DFT results

crystal  space group  method  mean linear thermal expansion at 300 K by r2SCAN+U [10⁻⁶/K]  mean linear thermal expansion from 300 to 1000 K by r2SCAN+U [10⁻⁶/K]  mean Grüneisen parameter at 300 K by r2SCAN+U  thermal pressure coefficient at 300 K by r2SCAN+U [MPa/K]
FeNi2LiO4  I4/mmm  r²SCAN+U, quasi-harmonic to first order  11.1  12.9  1.62  5.88